First-principles data

* Sc₃BiSe₆ [C2/m, no. 12]: DFT-HSE06 net magnetic moment 0.0 μB per atom